First-principles data

r2SCAN+U run on Ba4Y2Cu5PdO14 [Fmmm] finished: mean atomic volume = 13.5 Å3/atom
r2SCAN meta-GGA run on KCuF4 [P21/c] finished: mean atomic volume = 14.9 Å3/atom
r2SCAN meta-GGA run on HfNbO4 [Cmmm] finished: mean atomic volume = 12.3 Å3/atom
r2SCAN+U run on MgVP2O7 [C2] finished: mean atomic volume = 10.9 Å3/atom
r2SCAN meta-GGA run on LaRhGa3 [I4mm] finished: mean atomic volume = 19.8 Å3/atom
r2SCAN+rVV10 run on C13H16O4 [P-1] finished: mean atomic volume = 8.5 Å3/atom
r2SCAN+U run on Sr2FeZrO6 [P4/mmm] finished: mean atomic volume = 12.9 Å3/atom
r2SCAN meta-GGA run on Ti2V2C3 [C2/m] finished: mean atomic volume = 10.8 Å3/atom